With HSE06, we obtain for intermetallic CaIrPd (Imma) a formation energy of -0.57 eV/atom.

Calculations on intermetallic MgNiPtIn (P4/mmm) with r2SCAN yield a formation energy of -0.46 eV/atom.

With r2SCAN, we obtain for intermetallic SrRuCuZn (R3m) a formation energy of 0.02 eV/atom.

Calculations on intermetallic Cu5CoAl4 (P4/mmm) with PET-OMat-S (machine-learned potential) yield a formation energy of -0.12 eV/atom.

Calculations on Sr2CuSb (Fm-3m) with HSE06 yield a formation energy of -0.64 eV/atom.

Calculations on intermetallic La9Ru2Sn3 (P-3m1) with PET-OMat-S (machine-learned potential) yield a formation energy of -0.44 eV/atom.

With AM05, we obtain for InSbSTe2 (Imm2) (remark: doubtful: it includes the strain energy of another functional's geometry) a formation energy of -0.15 eV/atom.

With HSE06, we obtain for NbW2MoS8 (P3m1) (remark: doubtful: it includes the strain energy of another functional's geometry) a formation energy of -0.95 eV/atom.

With rVV10, we obtain for SrCdSCl2 (P2/m) a formation energy of -1.76 eV/atom.

Calculations on intermetallic TaAu2 (Immm) with r2SCAN yield a formation energy of -0.05 eV/atom.

Calculations on intermetallic CsRbCa2Bi2 (P4mm) with PET-MAD-S 1.6 (machine-learned potential) yield a formation energy of -0.92 eV/atom.

Calculations on Zn8Ag (I4/mmm) with PET-OMAD-S (machine-learned potential) yield a formation energy of -0.02 eV/atom.

With PBEsol, we obtain for Cr3AgO8 (chromium silver oxide) (C2/m) a formation energy of -1.65 eV/atom.

Calculations on HfTa4CN4 (R3m) with MACE-MPA-0 (machine-learned potential) yield a formation energy of -1.09 eV/atom.

Calculations on intermetallic CuAuNiSn2 (P3m1) with HSE06 yield a formation energy of -0.17 eV/atom.

Calculations on AgHg2GaS2Se2 (Cm) with PBEsol yield a formation energy of -0.27 eV/atom.